[the study of a defect in HSE06 (with r2SCAN's lattice and size correction)] R-Nb₂O₅ (C2/m), V(O): HSE06 energy separation between the deepest anion vacancy level and the nearer band edge = 0.39 eV
[RPA, on RPBE's structures] LiRh₃(010) slab (Imm2), sites: 1: E_ads(H) from the RPA = -0.84 eV